First-principles data

[r²SCAN] divanadium nitride (space group P-31m, No. 162), boron trapped by the nitrogen vacancy, lowest in energy of the symmetry-distinct N sites, B–V coordination number 6: q_Bader(B) = -1.59 e, Bader atomic volume of boron = 11.1 Å^3
[r²SCAN] one boron atom introduced into the amorphous Ti42Si8N50 structure, in one cell, at the highest saddle of the easiest endless path, with nearby atoms N 1.39, Si 1.90, Si 2.14, Ti 2.15 Å away (remark: a learned potential made the glass): Bader atomic charge q(B) = -0.02 e, estimated partial volume per B atom = 3.3 Å^3, maximum host-atom displacement (Ti atom) = 0.38 Å
[r²SCAN] interstitially incorporated B in amorphous W39Si23N38, relaxed from the largest voids, site-averaged (remark: a learned potential made the glass): Q_B(B) at the TS of the lowest-E_a hop = 0.54 e, atoms-in-molecules (AIM) volume of B at the saddle of the easiest diffusion jump = 7.6 Å^3, B magnetic moment at the saddle point of the easiest hop = 0 μ_B, d_min(B–X), X = any atom, at the lowest-energy-barrier saddle point = 1.44 Å